Computed values

Compound	Space group	Case	Functional	Remark	Result
SrZn4Si3	P4/mmm	-	BEEF-vdW	-	mean density of states in a window of roughly ±0.4 eV centred on EF 0.217 states/eV per atom
Ge3C	R-3m	(11-20) surface, 9.1 Å film	DFT (PBEsol)	-	mean density of states in a window of roughly ±0.2 eV centred on EF 0.335 states/eV per atom
CsCl-type RuSi	-	Ag substituting for Ru (Ag_Ru), on 1 of 16 sublattice sites	r2SCAN meta-GGA	-	substitutional energy 4.22 eV
rhombohedral Hf2Ti5N7	R-3m	O substituting for N (O_N) (site 1 of 4), O doping level: 14.3%	HISS	-	mean density of states in a window of roughly ±0.4 eV centred on EF 0.294 states/eV per atom
tetragonal Sc3CoIn2	P4/mmm	(110) surface, 9.0 Å slab	r2SCAN meta-GGA	-	mean density of states in a window of roughly ±0.2 eV centred on EF 0.632 states/eV per atom; spin polarisation in the vicinity of the Fermi level -16.53 %; largest atomic spin magnetic moment 1.586 μB
tetragonal CrCoPt2	P4/mmm	-	HISS	-	total magnetic moment per atom 1.57 μB/atom
monoclinic In3Al2P3Sb2	Cm	Si substituting for P (Si_P) (site 3 of 3), on 1 of 9 sublattice sites	PET-OMAD-S+D3(BJ) (machine-learned potential)	-	substitutional energy 1.46 eV
tetragonal VRh6Ga	P4/mmm	Ni substituting for Rh (Ni_Rh) (next to 8 Rh and 4 V), on 1 of 24 sublattice sites	DFT (PBEsol)	-	substitutional energy 0.09 eV
tetragonal Mg4RhGa	I4/mcm	-	DFT (PBEsol)	-	mean density of states in a window of roughly ±0.4 eV centred on EF 0.386 states/eV per atom
tetragonal Sc3PdNi2	P4/mmm	Fe substituting for Ni (Fe_Ni), on 1 of 8 sublattice sites	HSE06 hybrid DFT	-	mean density of states in a window of roughly ±0.4 eV centred on EF 0.484 states/eV per atom
TiVO4	Pmma	(110) surface, 6.6 Å film	r2SCAN meta-GGA	-	vacuum work function 5.36 eV
tetragonal Ta4MnSi	P4/mcc	-	DFT-LDA	-	mean density of states in a window of roughly ±0.4 eV centred on EF 1.026 states/eV per atom
tetragonal Pb3SnSe4	P4/mmm	(110) surface, 6.1 Å slab	DFT-LDA	-	ionization potential (IP) 4.62 eV
Sn2Te5	C2/m	(010) surface, 10.7 Å film	r2SCAN+rVV10+SOC	doubtful: it includes the strain energy of another functional's geometry	surface energy 0.41 J m-2
cubic HfZrV4	F-43m	Na substituting for Hf (Na_Hf), on 1 of 4 sublattice sites	HSE06 hybrid DFT	-	mean density of states in a window of roughly ±0.4 eV centred on EF 0.941 states/eV per atom
tetragonal AgCuInGaSe4	I-4	Hg substituting for In (Hg_In), on 1 of 4 sublattice sites	DFT-LDA	doubtful: it includes the strain energy of another functional's geometry	substitutional energy 1.13 eV